r2SCAN+rVV10//rev-vdW-DF2 predicts that CH3 adsorbed on the (0001) face of ruthenium with an existing adlayer of 2.5 acac/nm² (1.59 nm² cell, acac: acetylacetonate) (remark: the same calculation in rev-vdW-DF2 missed its lab check on clean surfaces; the clean surface's cell may differ in width) has an adsorption energy penalty vs. the clean surface (positive = weaker binding) of 0.02 eV. rev-vdW-DF2 gives the NH3 adsorbate on Ir(211) with an existing adlayer of 1.6 C5H4Me per nm² (lateral cell area: 1.82 nm²) (remark: this method missed its lab check on clean surfaces; the clean surface's cell may differ in width) an adsorption energy penalty vs. the clean surface (positive = weaker binding) of 0.29 eV. rev-vdW-DF2 gives CHOH adsorbed on the (110) face of molybdenum with an existing adlayer of 2.3 acac/nm² (1.75 nm² cell, acac: acetylacetonate) (remark: this method missed its lab check on clean surfaces; an adsorbed state may be short-lived; the layer has a lower arrangement that the search missed; the clean surface's cell may differ in width) an adsorption energy penalty vs. the clean surface (positive = weaker binding) of 0.10 eV. optB88-vdW//rev-vdW-DF2 predicts that NH2NH on Rh(211) in the presence of preadsorbed Cp (1.7 × 10¹⁴ cm⁻²) (lateral cell area: 1.78 nm²) (remark: the same calculation in rev-vdW-DF2 missed its lab check on clean surfaces; the search may have missed a lower arrangement of the layer; the clean surface was searched harder than the layer; the clean surface's cell may differ in width) has an adsorption energy penalty vs. the clean surface (positive = weaker binding) of 0.19 eV.